LAK on r²SCAN geometries gives a Ga atom (bonded to 4 O; 3.71 Å from the defect) at an O vacancy (charge +2; the missing O was bonded to 2 In, 1 Ga and 1 Zn; nearest metals Zn at 2.5 Å, In at 2.5 Å, Ga at 2.7 Å, In at 2.8 Å and Zn at 3.1 Å) in InGaZnO4 (amorphous) (remark: such values missed their lab check; a learned potential made the glass) a ⁷¹Ga quadrupolar coupling constant C_Q of 21.1 MHz.